v2-sregTM run on MnSi4 (space group I4/mmm, No. 139) finished: D(E) averaged from about 0.4 eV below to about 0.4 eV above E_F = 0.443 states/eV per atom, spin polarization P close to the Fermi level = -27.34 %, maximum atom-resolved spin moment = 1.012 μB
TASK run on Sn3STe5 (space group R3, No. 146) finished: D(E) averaged from about 0.4 eV below to about 0.4 eV above E_F = 0.481 states/eV per atom
AM05 run on Cr2Ni3Pt3 (space group Fmmm, No. 69) finished: D(E) averaged from about 0.4 eV below to about 0.4 eV above E_F = 1.261 states/eV per atom, spin polarization P close to the Fermi level = 64.23 %, maximum atom-resolved spin moment = 2.435 μB
r2SCAN run on TaNbW2Mo8 (space group P-1, No. 2), +2.4% equibiaxial strain in (100) finished: D(E) averaged from about 0.4 eV below to about 0.4 eV above E_F = 0.477 states/eV per atom, average in-plane stress (σ_xx + σ_yy)/2 (tensile > 0) = 9.527 GPa